Computed values

K2Pb2O3 (I213) by r2SCAN+rVV10 => formation energy from the elements -1.45 eV per atom
MgCd2Se3 (Cmc21), (100) facet by DFT (r2SCAN) => surface energy per unit area 0.35 J/m2
Hf5Se (C2/m) by DFT (r2SCAN) => formation energy from the elements -0.20 eV per atom
AgMgCl3 (R-3) by hybrid DFT (HSE06) => calculated minimum vertical gap between the valence and conduction bands 4.73 eV